First-principles data

Q: What does PBEsol give for TiMo (Pmmn)?
A: The atomic volume is 15.7 Å3/atom.

Task: estimate the HSE06 result for half-Heusler IrNbGe.
Answer: formation energy from the elements -0.82 eV per atom

Task: estimate the evGW@r²SCAN result for Y6ScInN8 (P2/m).
Answer: theoretical Eg 1.19 eV

Q: What does SevenNet-l3i5+D3(BJ) (machine-learned potential) give for Bi2SnCaO8 (Cmmm, orthorhombic)?
A: The bulk elastic modulus is 122 GPa.

Task: estimate the OFR2 result for InNiY (P-62m, hexagonal) ((10-10) in-plane biaxial strain of +1%).
Answer: theoretical Eg 0.00 eV

Q: What does PET-MAD-S 1.6 (machine-learned potential) give for Ga13P2 (R-3m, rhombohedral)?
A: The atomic volume is 22.9 Å3/atom.

Q: What does vdW-DF2 give for cubic antiperovskite SnSr3O?
A: The polycrystalline longitudinal sound velocity is 4.361 km s⁻¹, the polycrystalline shear wave velocity is 2.691 km s⁻¹ and the Debye temperature from elastic wave velocities is 287.8 K.

Task: estimate the r²SCAN result for RhMn5 (Cmmm, orthorhombic).
Answer: mass density 7.355 g/cm^3, average nearest-neighbor distance ⟨dNN⟩ 2.686 angstrom, length of lattice vector a 3.909 angstrom, cell parameter along the b axis 11.18 angstrom, lattice parameter c 3.900 angstrom and average distance from the Rh site to its 12 nearest neighbors 2.714 angstrom

Q: What does SCAN give for Co5IrTaTi (Pmm2, orthorhombic) (remark: doubtful: it includes the strain energy of another functional's geometry)?
A: The formation energy from the elements is -0.28 eV per atom.

Task: estimate the rVV10 result for In2ZnRh4Fe (P4/mmm, tetragonal) (remark: without LO-TO splitting).
Answer: highest-frequency Γ mode without LO–TO splitting 225 cm^-1

Task: estimate the PBEsol result for SiN2 (Pa-3) (+1.2% uniaxial strain along [001]).
Answer: atomic volume 7.4 Å3/atom

Q: What does HSE06 give for Tl2TeCl4Br2 (I4/mmm, tetragonal)?
A: The atomic volume is 32.0 Å3/atom.

Task: estimate the HSE06 result for a sheet of ordered PbSe0.5Te0.5.
Answer: theoretical Eg 1.40 eV

Q: What does r²SCAN+D3(BJ) give for VNbBr6 (P-31m, trigonal) (at the lattice parameters of NbVI6)?
A: The average nearest-neighbor distance ⟨dNN⟩ is 2.601 angstrom and the average distance from the Br site to its 2 nearest neighbors is 2.622 angstrom.

Q: What does r²SCAN+D3(BJ) give for Cu2BeSiS4 (Ama2, orthorhombic)?
A: The formation energy from the elements is -0.76 eV per atom.

Task: estimate the MACE-MPA-0+D3(BJ) (machine-learned potential) result for C3H3BrN2O3 (P21/m, monoclinic).
Answer: formation energy from the elements -0.27 eV per atom

Task: estimate the HSE06+BSE result for Kr (P63/mmc, hexagonal).
Answer: exciton binding energy (lowest direct state) 2.056 eV, EX (lowest bright state) 6.591 eV and refractive index n at 589 nm with electron-hole interaction 1.472
Measurements on Kr (solid, Fm-3m) find an exciton binding energy of 1.5 eV (single crystal, n=1 Frenkel exciton) and a refractive index of 1.346 (at 546.1 nm, solid at the triple point).

Task: estimate the r²SCAN result for BaAg2ZnPb (Imm2).
Answer: electronic DOS in a window of about ±0.2 eV centered on the Fermi energy 0.360 states/eV per atom

Q: What does r²SCAN give for ordered InSnSb0.25As0.75 (P-43m, cubic)?
A: The atomic volume is 29.5 Å3/atom.

Task: estimate the PBEsol result for V2BiGaO8 (P-1, triclinic).
Answer: hole effective mass (harmonic mean over directions) 1.567 m_0

Task: estimate the HSE06 result for Pb4SSe2Te (Imma) (Imma order with 62% unlike pairs).
Answer: mass density 7.895 g/cm^3, average nearest-neighbor distance ⟨dNN⟩ 3.088 angstrom, length of lattice vector a 8.802 angstrom, cell parameter along the b axis 12.45 angstrom and lattice parameter c 8.803 angstrom

Q: What does PET-MAD-S 1.6 (machine-learned potential) give for PdHf2As4 (P-4m2, tetragonal)?
A: The elastic constant C44 is 54.27 GPa, the Poisson's ratio (Hill) is 0.324, the polycrystalline longitudinal sound velocity is 4.397 km s⁻¹, the polycrystalline shear wave velocity is 2.242 km s⁻¹ and the Debye temperature from elastic wave velocities is 281.7 K.

Task: estimate the PET-OMat-S (machine-learned potential) result for In3MgCo4 (P4/mmm, tetragonal).
Answer: elastic constant C44 78.64 GPa, Poisson's ratio (Hill) 0.285, polycrystalline longitudinal sound velocity 4.739 km s⁻¹, polycrystalline shear wave velocity 2.598 km s⁻¹ and Debye temperature from elastic wave velocities 350.4 K

Q: What does TASK give for ordered Cd0.25Mg0.75S0.625Te0.375 (P3m1, trigonal) (biaxially strained by +1% in the (0001) plane, cell otherwise fixed)?
A: The electron effective mass is 0.40 m_0.